tetragonal Zr4N2O5 in I4cm (under biaxial strain of -2% in the (110) plane) was studied in r2SCAN (remark: without LO-TO splitting), where its ω_max(Γ) equals 794 cm-1.